Calculated properties

formula	symmetry	system	theory	remark	substitutional energy [eV]
wurtzite BP	P63mc	Te substituting for P, 1 in 18	PBE+D3(BJ)	doubtful: it includes the strain energy of another functional's geometry	3.75
InGa2SbBi2	P3m1	Pb_Ga center (next to 4 Bi), substitution level 1/8	r²SCAN	-	0.60